regular As-As bond with added NH near the interface of Al2O3 on As-terminated In0.5Ga0.5As(001), top interface Al2O3/In0.5Ga0.5As(001) with As termination, no. 1, 1.2 Å on the In0.5Ga0.5As side
functional: hybrid DFT (HSE06)
remark: one site in one model; this method missed its lab check
isotropic part of the 75As hyperfine tensor at the atom with the largest spin, charge state +1: 27.3 MHz